First-principles data

compound	functional	remark	work of separation [J/m²]
ThTe(110) on top of LiO(11-20)	r2SCAN+rVV10	this method failed a lab check: work of separation	7.35